| Formula | Symmetry | System | Theory | Remark | Total spin moment per cell [μ_B] | Maximum atom-resolved spin moment [μ_B] |
|---|---|---|---|---|---|---|
| Co3CuS8 | R-3 | manganese-for-cobalt substitution, site fraction 1/6 | HSE06 | - | 4 | 0.987 |
| zinc-blende InSb | - | tantalum-for-indium substitution, site fraction 1/16 | PBEsol | doubtful: the moment doesn't fit the electron count, so bands are partly filled on this k-mesh | 1.75 | 0.937 |
| Zn2GeO4 | I41/amd | In substituting for Ge, 1 in 4 | EV93 | - | 0.939 | 0.102 |
| BiTlF6 | R-3 | tin-for-bismuth substitution, site fraction 1/4 | r2SCAN | - | 1 | 0.134 |
| Y3ScO6 | R-3 | manganese-for-yttrium substitution, doped with 16.7% manganese | PBEsol | - | 4 | 3.312 |
| chalcopyrite AgInSe2 | I-42d | arsenic-for-selenium substitution, site fraction 1/20 | LDA | doubtful | 0.230 | 0.028 |
| rock-salt MgSe | - | titanium-for-magnesium substitution, site fraction 1/16 | HSE06 | - | 2 | 1.582 |
| AgHgPS4 | Pc | antimony-for-sulfur substitution (site 1 of 4), site fraction 1/16 | PBEsol | - | 1 | 0.226 |